Simulation summary

With r2SCAN, we obtain for Sr-site La (La$_{\mathrm{Sr}}$) (18-fold site) in Sr$_3$Ag$_9$In$_2$ (space group #12) (1 out of 6) an electronic DOS in a window of about ±0.4 eV centered on the Fermi energy of 0.428 states/eV per atom.
Calculations on PdPtSi$_4$ (space group #43) with HSE06 (remark: doubtful: the k-mesh, or the interpolation on it, may be too coarse) yield an electronic DOS in a window of about ±0.4 eV centered on the Fermi energy of 0.267 states/eV per atom.
Calculations on a neutral Sc-on-Zn antisite (Sc$_{\mathrm{Zn}}$) in ScAg$_2$Zn (space group #99) (simulation box of 32 atoms) with r2SCAN yield an electronic DOS in a window of about ±0.4 eV centered on the Fermi energy of 0.593 states/eV per atom.
Calculations on a neutral La vacancy defect (Vac$_{\mathrm{La}}$) (site 1 of 3) in SrLa$_3$Ti$_4$O$_{12}$ (space group #25) (simulation box of 40 atoms) with MS-B86bl yield an electronic DOS in a window of about ±0.4 eV centered on the Fermi energy of 0.273 states/eV per atom.
Calculations on BaMgAuSiGe (space group #20) with MS2 yield an electronic DOS in a window of about ±0.4 eV centered on the Fermi energy of 0.283 states/eV per atom.
With vdW-DF-C09, we obtain for a neutral Mg vacancy defect (Vac$_{\mathrm{Mg}}$) in Ba$_3$CaMg$_2$ (space group #123) (simulation box of 24 atoms) an electronic DOS in a window of about ±0.4 eV centered on the Fermi energy of 1.089 states/eV per atom.
Calculations on Ag$_4$GaSnSb$_2$ (space group #25) with PBEsol yield an electronic DOS in a window of about ±0.4 eV centered on the Fermi energy of 0.334 states/eV per atom.
With BEEF-vdW, we obtain for Zr$_3$CN (space group #44) an electronic DOS in a window of about ±0.4 eV centered on the Fermi energy of 0.445 states/eV per atom and a mixing enthalpy with respect to Immm Zr$_3$N$_2$ and Immm Zr$_3$C$_2$ of -23.61 meV atom⁻¹.
Calculations on RuRh$_2$Ga$_3$ (space group #164) with HSE06 yield an electronic DOS in a window of about ±0.4 eV centered on the Fermi energy of 0.163 states/eV per atom.
Calculations on Ti$_3$Cu$_4$In (space group #123) with r2SCAN yield an electronic DOS in a window of about ±0.4 eV centered on the Fermi energy of 0.646 states/eV per atom, a spin polarization P close to the Fermi level of 11.66 % and a maximum site-projected spin moment of 0.961 μ_B.
With r2SCAN, we obtain for Mg$_2$LaPt (space group #63) an electronic DOS in a window of about ±0.4 eV centered on the Fermi energy of 0.534 states/eV per atom.
Calculations on a neutral Co-on-Cr antisite (Co$_{\mathrm{Cr}}$) in Cr$_3$Co (space group #223) (simulation box of 32 atoms) with PBEsol yield an electronic DOS in a window of about ±0.4 eV centered on the Fermi energy of 1.369 states/eV per atom, a spin polarization P close to the Fermi level of -1.77 %, a net spin magnetisation per cell of 7.964 μ_B and a maximum site-projected spin moment of 0.640 μ_B.